When BeHgZnSe3 in Imm2 (on the lattice of BeHgZnS3) is calculated with PET-OMat-S (machine-learned potential) (remark: without LO-TO splitting), the highest Γ-point phonon frequency is 549 cm^-1.